First-principles data

* Cu [Fm-3m], adsorbed atomic H on the (111) surface, unreconstructed, with the B step (close-packed, with a triangular microfacet), on the vicinal (332) surface with terraces 11.7 Å wide, one H per 7.6 Å of step, with H in the terrace's middle, bonded to 2 Cu of the terrace: PBEsol (remark: not checked against measurements; sensitive to the k-mesh) ΔE vs. lowest-energy terrace site 0.14 eV